DFT results

NaCuPaSe3 [Cmcm]
functional: r2SCAN
m_e*: 5.20 m_0

PbLi2TeO6 [Pnn2]
functional: r²SCAN shifted to the HSE06 gap
long-wavelength index of refraction: 1.97
electronic dielectric constant: 3.88
n at 589 nm: 2.03
Δn(λ → ∞): 0.089
optical anisotropy Δn (589 nm): 0.091
Abbe value: 22

cesium manganese titanium selenide Cs2MnTiSe4 [Fddd]
functional: r²SCAN+rVV10
net magnetization: 0.0 Bohr magnetons per atom

Mg2CrPd9 [P4/mmm]
functional: r2SCAN
elastic stiffness constant C11: 187 GPa
elastic stiffness constant C12: 134 GPa
elastic stiffness constant C13: 133 GPa
elastic stiffness constant C33: 186 GPa
elastic stiffness constant C44: 75.1 GPa
elastic stiffness constant C66: 71.1 GPa

iron zinc indium nitride Fe6ZnInN2 [R-3m]
functional: r2SCAN
formation energy per atom: 0.0 eV/atom

Zn2(O2)F4 [C2/m]
functional: r²SCAN+rVV10
net magnetization: 0.0 Bohr magnetons per atom

intermetallic Cr2RuIr5 [Amm2]
functional: r2SCAN
DOS at E_F with SOC: 0.69 per eV per atom
atomisation energy per atom including spin-orbit effects: 5.82 eV/atom

Sc6AlSn [P4/mmm]
functional: r2SCAN
formation energy per atom: -0.4 eV/atom

Sr2Pt4CuSb3 [P-4m2]
functional: r2SCAN
ρ: 10.4 g/cc

V2S3 [P-1]
functional: r2SCAN
bulk modulus B_0: 73 GPa

TlBaCrCl6 [P-31c]
functional: r²SCAN+U+rVV10
average partial charge on thallium by Bader partitioning: 0.78 e
average partial charge on barium by Bader partitioning: 1.64 e
average partial charge on chromium by Bader partitioning: 1.67 e
average partial charge on chlorine by Bader partitioning: -0.68 e

yttrium magnesium aluminum selenide YMgAlSe4 [Imma]
functional: r²SCAN+rVV10
4d orbital population per Y atom (occupied states): 1.8
3p orbital population per Al atom (occupied states): 1.6
4p orbital population per Se atom (occupied states): 4.9
occupied Se 4p band centre relative to the VBM: -2.01 eV

copper silicide Cu3Si2 [R-3m]
functional: r2SCAN
ħω_p: 6.95 eV
v_F,rms: 9.44 ×10⁵ m/s
product of resistivity and mean free path: 10.3 ×10⁻¹⁶ Ω m²
minimum unscreened plasma frequency: 4.99 eV
Drude plasma energy (maximum over directions): 7.75 eV
figure of merit ρλ along the optimal transport axis: 8.67 ×10⁻¹⁶ Ω m²

Sc2Zn2Al [Immm]
functional: r2SCAN
spectral extent of optical hyperbolicity: 0.00 eV
average interband ε₂ between 800 and 2500 nm: 40

Ba3RhIn [C2/m]
functional: r2SCAN
wavelength of the reflectance dip: 600 nm
reflectivity at the dip wavelength: 44 %

intermetallic Y5Cu4Zn [P4/mmm]
functional: r2SCAN
volume per atom: 21 A^3/atom

sodium americium oxide Na6AmO6 [R-3]
functional: r2SCAN
6d orbital population per Am atom (occupied states): 1.7
occupied Am 6d band centre relative to the VBM: -3.14 eV
5f orbital population per Am atom (occupied states): 5.8
occupied Am 5f band centre relative to the VBM: -1.69 eV
2p orbital population per O atom (occupied states): 4.9
occupied O 2p band centre relative to the VBM: -2.03 eV

La5Sn4 [C2/m]
functional: r2SCAN
mean La Bader volume: 27.7 Å^3
mean Sn Bader volume: 39.6 Å^3

Mn4GeC2As [P-6m2]
functional: r2SCAN
ħω_p: 3.01 eV
v_F,rms: 3.48 ×10⁵ m/s
product of resistivity and mean free path: 20.6 ×10⁻¹⁶ Ω m²
minimum unscreened plasma frequency: 2.33 eV
Drude plasma energy (maximum over directions): 3.30 eV
figure of merit ρλ along the optimal transport axis: 17.5 ×10⁻¹⁶ Ω m²

potassium magnesium cobalt chloride KMgCoCl5 [C2/c]
functional: r²SCAN+U+rVV10
E_above_hull: 37 meV per atom
ρ: 2.49 g/cc

potassium lithium neptunium chloride KLiNpCl6 [P-31c]
functional: r²SCAN+rVV10 shifted to the HSE06 gap
direct absorption onset at α = 1 μm⁻¹: 3.71 eV
calculated offset of the absorption onset above the band gap: 0.02 eV
direct absorption onset at α = 10 μm⁻¹: 4.92 eV
optical absorption coefficient for vertical transitions at a wavelength of 589 nm: 0.00 per μm
ideal solar cell efficiency for a 0.5 μm thick absorber with direct absorption only: 0.4 %

YNiCu3 [Cmcm]
functional: r2SCAN
first-neighbor distance r(Cu–Cu): 2.40 angstrom
first-neighbor distance r(Ni–Ni): 2.40 angstrom
first-neighbor distance r(Y–Cu): 2.80 angstrom

GaTi4C2Sb [P-6m2]
functional: r2SCAN
DOS at E_F with SOC: 0.37 per eV per atom

intermetallic ZrTaIr2 [Pmma]
functional: r2SCAN
average partial charge on zirconium by Bader partitioning: 1.58 e
average partial charge on tantalum by Bader partitioning: 1.50 e
average partial charge on iridium by Bader partitioning: -1.54 e

Pu2RbSbS8 [Cm]
functional: r²SCAN+rVV10
electron effective mass at 2° from the a axis: 4.1 m_0
effective electron mass at 2° to the ab-plane normal: 30 m_0

ScZr3Ni2 [Pmc21]
functional: r2SCAN
ε″ (interband, 3 eV): 17
ε″ (interband, 5 eV): 7.8

intermetallic Mg4Rh2Bi5 [P2/m]
functional: r2SCAN
calculated energy gap including spin-orbit interaction: 0.00 eV

francium cerium copper sulfide FrCeCuS3 [Cmcm]
functional: r²SCAN+rVV10 shifted to the HSE06 gap
calculated offset of the absorption onset above the band gap: 0.18 eV
direct absorption onset at α = 10 μm⁻¹: 2.24 eV
optical absorption coefficient for vertical transitions at a wavelength of 589 nm: 4.8 per μm
ideal solar cell efficiency for a 0.5 μm thick absorber with direct absorption only: 20.9 %

ZnCr4GeN2 [P-6m2]
functional: r2SCAN
4p orbital population per Ge atom (occupied states): 2.8
occupied Ge 4p band center relative to the Fermi level: -4.28 eV
2p orbital population per N atom (occupied states): 4.2
occupied N 2p band center relative to the Fermi level: -5.71 eV

titanium nitride Ti4N3 [Cmmm]
functional: r2SCAN
colour parameter L*: 82
a*: 0.00
CIE 1976 b* coordinate: 3
CIELAB chroma C*: 3

intermetallic Y2AgAu3 [P-3m1]
functional: r2SCAN
V_zz(Ag): -2.26 ×10²¹ V/m²
asymmetry parameter η of the Ag EFG tensor: 0.00

MoSe3SBr [P-1]
functional: r²SCAN+rVV10
volume per atom: 25 A^3/atom